Simulation summary

zinc-blende gallium phosphide, W_Ga defect, within the relaxation time approximation at 300 K, 1 × 10^20 defects per cm^3, each with charge +1 and 2 unpaired electrons, no scattering by free carriers by HSE06 (partly with r²SCAN force constants) + T-matrix and Boltzmann transport (remark: the same calculation in r2SCAN missed its lab check on dopants that give free carriers; the defect's scattering is probably a little low; leaves out scattering by the defect's spin or reorientation; from a small supercell, whose images affect the defect strongly) -> cut-off frequency below which phonon modes account for 50% of the lattice heat conduction 1.4 THz, cutoff phonon mean free path for 50% accumulation of κ_lat 520 nm
RuCp2 adsorbed on amorphous HfO2 with 6.7 F per nm², adsorbed as the whole molecule, 0.84 per square nanometre by RPA@PBEsol//r²SCAN+rVV10 (remark: not checked against measurements; one small patch, and a learned potential made the glass; the surface is metastable, as it has a lower form) -> energy of adsorption, negative when adsorption is favorable -0.82 eV
4H-silicon carbide (P6_3mc), La_C defect, lattice site of multiplicity 2 and Wyckoff letter b, bonded to 4 Si, bond lengths averaging 1.88 Å by r²SCAN with HSE06 band edges (remark: less sure for a partly filled d or f shell; a charge may not be stable; an unsure finite-size correction; the host's gap may be too narrow; this method missed its lab check) -> (5+/4+) level relative to the valence band maximum 0.24 eV, (5+/4+) level's depth below the conduction band minimum 2.90 eV
cobalt disilicide (CoSi2) (Fm-3m), Sn_Si defect by PBEsol on r²SCAN geometries (remark: not checked against measurements) -> heat of solution of tin (references: bulk Sn and bulk Si) 1.79 eV
Si(110) slab with H atoms on the remaining surface sites, band of the bend of SiH bonded to Ge and two Si (2 modes per cell) at the reacting site before the step Si2H6(g) → Si2H5* + H* (at two bonded surface atoms (bare Ge and bare Ge)), simulation cell of 1.3 nm² by rev-vdW-DF2 (remark: not checked against measurements) -> IR band intensity per simulation cell (electric field along the surface normal) 1.3 km/mol
bixbyite indium oxide, H_i defect, charge +1, C1 symmetry, local vibrational mode: the 2nd highest of 4, a bend or wag of H across its bond to O by DFT (r2SCAN) -> ν_harm 1037 cm^-1, harmonic vibrational frequency of the deuterated defect (H → D) 750 cm^-1
amorphous oxide with a metal composition of In:Ga:Zn = 2:1:2, O atom (bonded to 3 In; 3.03 Å from the defect) at an O vacancy (charge +2; the missing O was bonded to 2 In and 1 Zn; nearest metals In at 2.1 Å, In at 2.4 Å, Zn at 2.7 Å, Ga at 3.1 Å and Zn at 3.4 Å) by HSE06 on r²SCAN geometries (remark: such values missed their lab check; a learned potential made the glass) -> ¹⁷O quadrupolar coupling constant C_Q 5.53 MHz
MoO2Br adsorbed on Mo(111) by detailed balance with unit sticking on optB88-vdW//rev-vdW-DF2 (remark: the same calculation in rev-vdW-DF2 missed its lab check on binding energies) -> log10(k_d/s⁻¹) for desorption at 200 °C -53.6, log10(k_d/s⁻¹) for desorption at 300 °C -40.9, log10(k_d/s⁻¹) for desorption at 400 °C -32.0
(111)-oriented CaF2 surface, reaction Ca* + F* + Hacac(g) → Ca(acac)* + HF(g) at a top Ca atom (originally bonded to 7 F), cell area 1.52 nm² by r²SCAN+rVV10 (remark: not checked against measurements) -> reaction energy of the ligand uptake step 0.50 eV
a-SiO2 (4.1 OH/nm²), reaction [C4H12NSi]* + Mo(cht)(CO)3 → [C4H12NSi]Mo(cht)(CO)2* + CO (Mo(cht)(CO)3 = tricarbonyl(cycloheptatriene)molybdenum) at a full inhibitor layer of bis(dimethylamino)dimethylsilane (bound by SiMe2(NMe2)2 + H* → SiC4H12N* + C2H7N; 2.1 per nm²), in-plane cell area 1.45 nm², pressure of the gas 10 Pa by transition-state theory on HSE06-D3(BJ)//r²SCAN+rVV10 (remark: not checked against measurements; from a constrained structure, not a true saddle; one patch of a glass that a learned potential made; the reference layer relaxed to a lower form; the slab has a lower form; with estimated vibrations) -> E_a(from adsorbed state, 250 °C) in the Arrhenius rate law 1.56 eV, log10 of the rate constant from the adsorbed state in s⁻¹ at 250 °C -2.4, common logarithm of the rate coefficient for the reverse process (per second) at 250 °C 9.8, base-10 logarithm of the reactive sticking coefficient, 250 °C -12.9
polar orthorhombic (Pca2_1) ZrO2, Al on 6.25% of cation sites, Si on 3.12% of cation sites, compensating O vacancies on 1.56% of O sites, zero external stress, random alloy modelled by one Zr29Al2SiO63 SQS by DFT-LDA (remark: not checked against measurements; the polar phase is strongly distorted) -> orientationally averaged ε_∞ 5.32
loss of one H atom from adsorbed Si2H6 to the surface, forming SiH3SiH2* and H*, on Si-terminated NbSi2(10-12) by optB88-vdW//rev-vdW-DF2 (remark: the same calculation in rev-vdW-DF2 missed its lab check; it probably has a faster way to split) -> forward activation barrier from the adsorbed reactant 0.01 eV, energy of the activated complex relative to the reactant in the gas phase -0.81 eV
titanium disilicide (TiSi2) (Fddd), dissolved Co, rich conditions defined by equilibrium with the elemental solids or by vacancy formation energies falling to zero, other intermetallic or compound phases disregarded by PBEsol on r²SCAN geometries (remark: not checked against measurements) -> Ti-rich equilibrium activation enthalpy of interstitial diffusion, with its most stable site as the zero of energy 2.09 eV, Si-rich equilibrium activation enthalpy of interstitial diffusion, with its most stable site as the zero of energy 3.02 eV
gas-phase reaction Ru(Me-amd)2 → Ru(Me-amd) + Me-amd, Me-amd: N,N'-dimethylacetamidinato by ωB97M-V//PBE0-D3(BJ) (remark: not checked against measurements; a ground state's spin is unsure) -> DH_298 (bond dissociation enthalpy) 428.2 kJ/mol, reaction Gibbs free energy at 298 K and 1 bar 367 kJ/mol, reaction Gibbs free energy at 500 K and 1 bar 324 kJ/mol, reaction Gibbs free energy at 700 K and 1 bar 280 kJ/mol
the gas-phase ion-pair formation e⁻ + Ge(SiCl3)Cl3 → Ge(SiCl3)Cl2⁺ + Cl⁻ + e⁻ by PBE0-D3(BJ)//ωB97X-D3(BJ) (remark: not checked against measurements) -> thermodynamic energy threshold E_thr at 0 K 8.02 eV
CuAu-I ordered InGaAs2, Ga_As defect, In and Ga in alternate (001) planes (the real alloy is mostly random), charge 0, atom: Ga with 2 Ga at 2.40 Å and 2 In at 2.74 to 2.75 Å, part of the defect by DFT (r2SCAN) -> net Bader charge on Ga in the ground state -0.05 e
SiCl2CH3/MoSi2(10-11) (hexagonal phase, Si termination) by rev-vdW-DF2 (remark: this method missed its lab check) -> ΔE_form (ref. CH4(g), SiH4(g), HCl(g), H2(g)) -2.20 eV
gas-phase reaction MoO2Br2 + Si(OSiH3)3 → MoOBr2 + Si(O)(OSiH3)3, second reactant: a molecular model of an E′ centre, which is a threefold Si with an unpaired electron; surface modeled: silica by ωB97M-V//ωB97X-D3(BJ) (remark: not checked against measurements; the pair has a much lower bound form, so the molecule may stay on the site instead) -> ΔH of reaction at 298 K 53.2 kJ/mol, reaction free energy ΔG at 100 °C and 1 bar 43.5 kJ/mol, reaction free energy ΔG at 200 °C and 1 bar 41.2 kJ/mol, reaction free energy ΔG at 300 °C and 1 bar 38.9 kJ/mol, reaction free energy ΔG at 400 °C and 1 bar 36.7 kJ/mol
Ni3Al (Pm-3m), C migration by the interstitial mechanism by r²SCAN + harmonic transition-state theory (remark: not checked against measurements; run without spin, though r2SCAN would give the crystal moments) -> log10 of the diffusion coefficient in m²/s at 100 °C -43.7, log10 of the diffusion coefficient in m²/s at 400 °C -26.5, log10 of the diffusion coefficient in m²/s at 800 °C -18.6, activation energy for diffusion from the Arrhenius slope at 400 °C 2.85 eV, log₁₀ of the diffusivity prefactor in m²/s at 400 °C -5.2
single Mo adatom on monolayer MoS2 under 1.5% of biaxial tension by r²SCAN+rVV10 (remark: this method missed its lab check on barriers; the adatom is metastable, as it's lower once it enters or rearranges the surface; assumes that the spin changes freely along the path) -> surface migration energy by the hopping mechanism, easiest direction 0.326 eV
gas-phase oxidative addition Rh(C2H4)(acac) + CH3CH2I → Rh(C2H4)(C2H5)(acac)I, acac: acetylacetonate by ωB97M-V//ωB97X-D3(BJ) -> Eckart tunnelling factor κ at 100 °C for the highest TS 1, Eckart tunnelling factor κ at 200 °C for the highest TS 1, Eckart tunnelling factor κ at 300 °C for the highest TS 1, Eckart tunnelling factor κ at 400 °C for the highest TS 1
gas-phase reaction SiCl3(CH2CH2CH3) + SiH3OH → SiCl2(OSiH3)(CH2CH2CH3) + HCl, second reactant: a molecular model of a lone silanol, in its smallest model; surface modeled: silica by ωB97X-D3(BJ) -> entropy of reaction at 298 K and 1 bar -17.8 J/(mol K), reaction zero-point energy change ΔE_ZPE -7.3 kJ/mol
Mg in place of Al paired with O in place of N at the 180° domain wall on (21-30) in wurtzite AlN, an IDB* with a kink every 2½ cells, whose step moves those kinks, charge 0, defect at (0.333, 0.667, 0) and (0.333, 0.667, -0.5) of the non-polar parent's cell, one defect per 82 Å² of wall by LDA on r²SCAN+rVV10 geometries (remark: not checked against measurements) -> E_a for the wall step through the defect, easier direction 0.472 eV, energy barrier for the domain wall to step through the defect in the harder direction 0.764 eV, overall migration barrier of the domain wall past the defect in the easier direction 1.160 eV, overall migration barrier of the domain wall past the defect in the harder direction 1.557 eV, pristine-wall migration barrier for the same area of wall 0.976 eV
gas-phase reaction Al(CH3)I2 → AlI + CH3I by optB88-vdW//PBE0-D3(BJ) (remark: not checked against measurements) -> molar reaction enthalpy at 298 K 236.6 kJ/mol